compound  system  functional  remark  (φn^top − φn^bottom)/e at zero displacement field [V]
ferroelectric o-phase (Pca21) Hf0.5Zr0.5O2 (001) layer between two grounded Mo (110) contacts  8 cation planes thick, ordered alloy, bcc Mo strained to fit the film, abrupt single-domain model, polarization counted from cubic fluorite, with Nb in place of all the outermost cations and 1/2 O added for each outermost cation at its top interface  RPBE on r²SCAN+rVV10 geometries  not checked against measurements; such voltages were far off in lab checks, mostly with the wrong sign  0.38